r2SCAN meta-GGA predicts that MgAuAl4Ge2 (R-3m) has an average Bader volume of Mg of 7.1 Å³, an average Bader volume of Au of 38.4 Å³, an average Bader volume of Al of 8.2 Å³ and an average Bader volume of Ge of 37.6 Å³. r2SCAN meta-GGA gives Al4 Ba2 Cu1 Si3 (P-4m2, no. 115) an average Bader volume of Ba of 25.2 Å³, an average Bader volume of Cu of 22.0 Å³, an average Bader volume of Al of 11.6 Å³ and an average Bader volume of Si of 31.4 Å³. r2SCAN meta-GGA predicts that Mg1 Ru4 Y5 (P4/mmm, no. 123) has an average Bader volume of Y of 15.8 Å³, an average Bader volume of Mg of 28.1 Å³ and an average Bader volume of Ru of 26.6 Å³. r2SCAN meta-GGA predicts that As1 Bi1 Ga1 O6 (P-31c, no. 163) has an average Bader volume of Bi of 15.6 Å³, an average Bader volume of Ga of 6.8 Å³, an average Bader volume of As of 5.8 Å³ and an average Bader volume of O of 12.4 Å³.